We ran PET-MAD-S 1.6 (machine-learned potential) on the (100) tetragonal ZnBaAsF surface (P4/nmm, tetragonal) (8.4 Å thin film) and found that its surface formation energy is 0.7 J/m².
When the (100) α-cadmium(II) sulfate surface (6.5 Å thin film) is calculated with PBEsol, the surface formation energy is 0.4 J/m².
When the (100) orthorhombic Si$_{2}$CGe surface (Pmn2$_{1}$, orthorhombic) (8.5 Å thin film) is calculated with PBE (remark: doubtful: it includes the strain energy of another functional's geometry), the surface formation energy is 1.0 J/m².
When the (110) surface of cubic vanadium(III) nitride (VN) (F$\bar{4}$3m, cubic) (10.8 Å thin film) is calculated with r2SCAN+rVV10 (remark: doubtful: it includes the strain energy of another functional's geometry), the surface formation energy is 1.8 J/m².
When the (110) tetragonal LuLaN$_{2}$ surface (P4/mmm, tetragonal) (12.4 Å thin film) is calculated with MACE-MPA-0 (machine-learned potential), the surface formation energy is 0.5 J/m².
When the (11$\bar{2}$0) rhombohedral CSi$_{3}$ surface (R3m, rhombohedral) (6.8 Å thin film) is calculated with PBE (remark: doubtful: it includes the strain energy of another functional's geometry), the surface formation energy is 0.9 J/m².
When the (100) surface of FeCoB2 (Pmn21) (6.0 Å film) is calculated with PBE, the surface formation energy is 3.0 J/m².
We ran PBEsol on the (100) tetragonal Ga$_{2}$Zr$_{3}$ surface (P4/mbm, tetragonal) (14.5 Å thin film) and found that its surface formation energy is 2.2 J/m².
We ran MACE-MPA-0 (machine-learned potential) on the (11$\bar{2}$0) rhombohedral BiNbLi$_{2}$O$_{6}$ surface (R$\bar{3}$, rhombohedral) (5.2 Å thin film) and found that its surface formation energy is 0.7 J/m².
When the (11$\bar{2}$0) trigonal Zn$_{2}$CdMgO$_{4}$ surface (P3m1, trigonal) (5.0 Å thin film) is calculated with LDA (remark: doubtful: it includes the strain energy of another functional's geometry), the surface formation energy is 1.4 J/m².
We ran LAK on the (010) orthorhombic Sc$_{2}$LuN$_{3}$ surface (Immm, orthorhombic) (6.9 Å thin film) (remark: doubtful: it includes the strain energy of another functional's geometry) and found that its surface formation energy is 1.3 J/m².
We ran CHGNet 0.3.0 (machine-learned potential) on the (110) cubic AgSe surface (F$\bar{4}$3m, cubic) (6.2 Å thin film) and found that its surface formation energy is 0.2 J/m².
When the (11-20) surface of Al2O3 (R3m) (7.6 Å film) is calculated with PBEsol, the surface formation energy is 1.7 J/m². Experiment gives Al2O3 (phase not stated) a mean surface energy of 0.905 J/m² (polycrystal).
We ran LDA on the (111) fluorite-type cobalt disilicide surface (12.4 Å thin film) (remark: doubtful: it includes the strain energy of another functional's geometry) and found that its surface formation energy is 1.8 J/m².
When the (110) tetragonal SrLi$_{4}$N$_{2}$ surface (I4$_{1}$/amd, tetragonal) (5.4 Å thin film) is calculated with SCAN (remark: doubtful: it includes the strain energy of another functional's geometry), the surface formation energy is 1.2 J/m².
We ran PBE on the (100) surface of tetragonal yttrium orthotantalate (YTaO$_{4}$) (I$\bar{4}$m2, tetragonal) (4.0 Å thin film) and found that its surface formation energy is 0.6 J/m².
We ran PET-OMat-S (machine-learned potential) on the (001) tetragonal Ti$_{2}$Sb surface (I4/mmm, tetragonal) (22.2 Å thin film) and found that its surface formation energy is 0.8 J/m².
We ran PBEsol on the (110) tetragonal Co$_{2}$HfSi surface (P4/mmm, tetragonal) (3.9 Å thin film) and found that its surface formation energy is 1.9 J/m².
When the (11$\bar{2}$0) surface of hexagonal manganese monotelluride (MnTe) (P6$_{3}$/mmc, hexagonal) (6.3 Å thin film) is calculated with PBE (remark: not the ground state), the surface formation energy is 0.5 J/m².
When the (110) surface of tetragonal chromium disilicide (CrSi$_{2}$) (I4/mmm, tetragonal) (8.7 Å thin film) is calculated with r2SCAN (remark: doubtful: it includes the strain energy of another functional's geometry), the surface formation energy is 2.2 J/m².
When the (11$\bar{2}$0) trigonal Al$_{3}$NPAs surface (P3m1, trigonal) (7.3 Å thin film) is calculated with PET-OMat-S (machine-learned potential), the surface formation energy is 0.3 J/m².
We ran SevenNet-0 (machine-learned potential) on the (11$\bar{2}$0) rhombohedral Al$_{2}$CS surface (R3m, rhombohedral) (6.9 Å thin film) and found that its surface formation energy is 0.9 J/m².
When the (11$\bar{2}$0) trigonal PdRb$_{2}$C$_{2}$ surface (P$\bar{3}$m1, trigonal) (10.7 Å thin film) is calculated with r2SCAN, the surface formation energy is 0.3 J/m².
We ran r2SCAN+D3(BJ)-ATM on the (110) tetragonal InSc$_{4}$N$_{5}$ surface (I4/mmm, tetragonal) (9.1 Å thin film) and found that its surface formation energy is 1.4 J/m².